{"compound": "SnSi3", "space_group": "C2/m", "method": "PET-OMat-S (machine-learned potential)", "isotropic average of the lattice thermal conductivity tensor at 300 K [W/(m·K)]": 27.99, "isotopically pure lattice thermal conductivity κ_pure at 300 K, averaged over x, y and z [W/(m·K)]": 30.11}